Ti6SeO5 (P-62m, #189) by MACE-MPA-0 (machine-learned potential) -> Hill-averaged shear modulus GH 45.62 GPa, polycrystalline Young's modulus (Hill) 126.6 GPa, largest normal-mode wavenumber at the simulation cell's Brillouin-zone center 375.9 1/cm, mixing energy relative to TiO and TiSe in the P-6m2 structure 166.8 meV atom⁻¹, Voigt-Reuss-Hill Poisson ratio ν_VRH 0.388, longitudinal sound speed in the polycrystalline material 6.607 km s⁻¹
CsO3I (R3m, #160) by DFT-PBEsol -> elastic constant C44 14.15 GPa, Voigt-Reuss-Hill Poisson ratio ν_VRH 0.243, longitudinal sound speed in the polycrystalline material 2.885 km s⁻¹, vt (polycrystal) 1.680 km s⁻¹, θD^el 206.0 K
MgWRh2 (P4/mmm, #123), ε_biax = +4.5% in the (100) plane by DFT-r2SCAN -> cell volume per atom 16 Å³ per atom
Ba3As5PN8O6 (P1) by DFT-r2SCAN -> electron band mass 0.46 m_0
ZrNbSn (I4/mmm, #139), ε_biax = +3% in the (110) plane by DFT (LDA) -> density of states within about 0.2 eV of the Fermi energy 0.590 states/eV per atom, energy relative to the unstrained structure 36.50 meV atom⁻¹, avg. in-plane stress (+ = tension) 8.901 GPa
Zr5Li (P4/mmm, #123) by DFT-PBEsol -> cell volume per atom 21 Å³ per atom
LaBiO2S (P21/m, #11) by DFT-PBEsol -> direction-averaged optical dielectric constant 6.738, long-wavelength refractive index n∞ averaged over polarisation directions 2.596
CaCu2Se2 (P-3m1, #164) by MACE-MPA-0 (machine-learned potential) -> ΔHf -0.8 eV atom⁻¹
Ca2PI (R-3m, #166) by DFT-PBEsol -> ΔHf -1.5 eV atom⁻¹
SiSSe (Ima2, #46), P = 6 GPa by DD-r2SCANH -> calculated bandgap 3.1 eV
Ga4Al3Sb4As3 (R3m, #160) by DFT (LDA) (remark: doubtful: it includes the strain energy of another functional's geometry) -> ΔHf -0.2 eV atom⁻¹
LiSc2TaO6 (R3), +2.25% biaxial strain in the (0001) plane by r2SCAN+D3(BJ) -> calculated bandgap 4.6 eV
Al4CO4 (Cmc21), +2.25% uniaxial strain along [001], other dimensions held by CHGNet 0.3.0 (machine-learned potential) -> lowest zone-center optical phonon frequency (negative if imaginary) 111.0 1/cm
TiNb2Ga (P4/mmm) by PET-OMat-S (machine-learned potential) (remark: doubtful: the cell is unstable against strain in DFT) -> elastic constant C11 140.4 GPa, elastic constant C12 166.2 GPa, elastic constant C13 97.92 GPa, elastic constant C33 189.3 GPa, elastic constant C44 50.48 GPa
ZrCu2Zn (Fm-3m, #225) by vdW-DF-C09 -> lowest zone-center optical phonon frequency (negative if imaginary) 152.8 1/cm
W2SnP (P4mm) by DFT-PBEsol -> lowest zone-center optical phonon frequency (negative if imaginary) 114.9 1/cm
ZrRhPdAu (Pmmm, #47), uniaxial strain ∥ [010]: +1.6%, transverse dimensions constant by DFT-HSE06 -> lowest zone-center optical phonon frequency (negative if imaginary) 105.2 1/cm
Cs2SeN2 (R-3m, #166) by DFT-PBEsol -> lowest zone-center optical phonon frequency (negative if imaginary) 59.42 1/cm
TiPdZn2 (F-43m) by DFT (LDA) -> ΔHf -0.4 eV atom⁻¹
LiBeAs (P63mc, #186) by r2SCAN+D4 -> hole effective mass (harmonic mean over directions) 0.231 m_0
CuAgB2S4 (I-4, #82) by PET-OMAD-S (machine-learned potential) -> ΔHf -0.3 eV atom⁻¹
Ag2POF5 (Imm2, #44) by SevenNet-l3i5 (machine-learned potential) (remark: without LO-TO splitting) -> top zone-centre optical mode 916 1/cm
ZrCu2Cd (Fm-3m), on the lattice of ZrCu2Ga by DFT-PBEsol -> density of states within about 0.2 eV of the Fermi energy 0.324 states/eV per atom, mean magnitude of the group velocity on the Fermi surface 5.757 10⁵ m/s
CaPd2AgZn2 (P-3m1, #164) by DFT-r2SCAN -> cell volume per atom 18 Å³ per atom